DFT results

Compound  Symmetry  Functional  Fermi-level DOS including spin-orbit effects [per eV per atom]  E<sub>coh</sub> (SOC) [eV per atom]
MgHfPtCu intermetallic  F-43m, cubic  r²SCAN  0.52  4.83